Q: What does rev-vdW-DF2//r²SCAN+rVV10 give for the etch step (*N)2SiF2 + HCl(g) → (*N)SiClF2 + *NH (HCl breaking the Si-N back bond; once the site has reacted with 1 HF; the site also has a dative bond to *NH2) on β-Si3N4(0001) slab capped with 6.0 OH/nm² and 6.0 NH/nm² (1.50 nm² surface cell) (remark: not checked against measurements; a proton is already shared or passed in the adsorbed state; other bonds change too; the surface is metastable, as it has a lower form)?
A: The adsorption energy of the pre-reaction complex (negative if exothermic) is -0.56 eV.

Q: What does RPBE//r²SCAN+rVV10 give for the reaction O-Ti(OEt)3* + H → O-Ti(OEt)2* + EtOH (ligand's removal by a hydrogen atom; following O-H* + Ti(OEt)4 → O-Ti(OEt)3* + EtOH; the grafted Ti is bonded to one O of the surface) on α-cristobalite SiO2(101) with 4.9 single silanols per nm² (1.63 nm² cell) (remark: not checked against measurements)?
A: The energy of adsorption of the unreacted species (exothermic taken as negative) is 0.15 eV, the ΔE from infinitely separated reactants to infinitely separated products is -0.53 eV, the ΔE (separated reactants → adsorbed products, before desorption) is -0.59 eV and the ΔE_des (gaseous product) is 0.06 eV.

Q: What does RPBE//r²SCAN+rVV10 give for the etch step (*Ge)(*GeH)2GeH + H2(g) → (*GeH)2GeH2 + *GeH (H2 breaking the Ge-Ge back bond) on Ge(110) surface with each topmost Ge atom bonded to one H atom (1.36 nm² surface cell) (remark: not checked against measurements)?
A: The adsorption energy of the pre-reaction complex (negative if exothermic) is 0.02 eV and the energy of the product state with respect to the non-interacting reactants is 0.66 eV.

Task: estimate the rev-vdW-DF2//r²SCAN+rVV10 result for the etch step (*Ge)(*Si)GeCl2 + HCl(g) → (*Ge)GeCl3 + *SiH (HCl breaking the Ge-Si back bond; once the site has reacted with 1 Cl2) on dimerized Si0.5Ge0.5(100)-(2×1) with all dimer atoms singly capped by chlorine (the Ge atom with initial neighbours Cl 2.18 Å, Cl 2.27 Å, Si 2.44 Å, Ge 2.52 Å, cleaving its 2.44 Å bond, 1.22 nm² slab cell) (remark: not checked against measurements; includes the strain of a crowded layer; one random arrangement of the alloy).
Answer: adsorption energy of the pre-reaction complex (negative if exothermic) -0.18 eV and energy of the product state with respect to the non-interacting reactants 0.10 eV

Q: What does HSE06-D3(BJ)//r²SCAN+rVV10 with a ωB97M-V cluster correction give for the etch step (*Si)Si(OH)3 + H2O(g) → *SiH + Si(OH)4(g) (H2O breaking the last Si-Si back bond; once the site has reacted with 2 H2O) on Si(110) surface with each topmost Si atom bonded to one H atom (1.25 nm² surface cell) (remark: not checked against measurements)?
A: The adsorption energy of the pre-reaction complex (negative if exothermic) is -0.46 eV.

Task: estimate the RPBE//r²SCAN+rVV10 result for the ligand transfer F* + HI → I* + HF, which hands I to a top Al atom (originally bonded to 2 O and 2 F) on amorphous Al2O3 (7.2 F nm⁻²) (1.11 nm² surface cell) (remark: not checked against measurements; one patch of a glass that a learned potential made; the surface is metastable, as it has a lower form).
Answer: adsorption energy of the unreacted molecule (negative = exothermic) -0.15 eV, ΔE_r from isolated reactants to desorbed products 0.46 eV, reaction energy before product desorption, relative to the separated reactants 0.40 eV and E_des(product) 0.05 eV

Task: estimate the rev-vdW-DF2//r²SCAN+rVV10 result for the reaction O-H* + ZnEt2 → O-ZnEt* + C2H6 (first ligand exchange) on m-HfO2(-111) carrying 2.3 terminal OH/nm², 2.3 bridging OH/nm² and 2.3 H2O/nm² (1.31 nm² surface cell) (remark: not checked against measurements).
Answer: precursor-state adsorption energy before reaction (negative = bound) -0.60 eV and reaction energy at the most stable site found, from separated reactants to separated products -1.56 eV

Q: What does RPBE//r²SCAN+rVV10 give for the reaction PH3(g) → PH2* + H* (dissociative adsorption; PH2 goes to the Al atom and H to the N atom) at two bonded surface atoms (bare Al and bare N) on pristine AlN(11-20) (1.07 nm² supercell) (remark: not checked against measurements)?
A: The energy of adsorption of the unreacted species (exothermic taken as negative) is -0.45 eV and the ΔE from reactants at infinite separation to product is -0.77 eV.

Task: estimate the HSE06-D3(BJ)//r²SCAN+rVV10 result for the reaction O-H* + Zr(OtBu)4 → O-Zr(OtBu)3* + tBuOH (first ligand exchange) on hydroxylated m-ZrO2(-111) with 4.5 bridging OH per nm² (1.33 nm² supercell) (remark: not checked against measurements; includes a rearrangement of the surface).
Answer: energy of adsorption of the unreacted species (exothermic taken as negative) -3.04 eV

Q: What does RPBE//r²SCAN+rVV10 give for the reaction B(C2H5)3(g) + H* → B(C2H5)2* + C2H6(g) (exchange with a surface group; the molecule's C atom bonds to the surface group's H atom, and the rest of the molecule stays on the surface) at a surface N adatom on N-adatom 2×2 surface of InN(0001), covered with H (1.30 nm² surface cell) (remark: not checked against measurements)?
A: The precursor-state adsorption energy before reaction (negative = bound) is -0.02 eV, the reaction energy after desorption of the gaseous product, relative to the separated reactants is -0.78 eV, the reaction energy ΔE, separated reactants → adsorbed products (before desorption) is -0.60 eV and the energy required to desorb the gaseous product is -0.18 eV.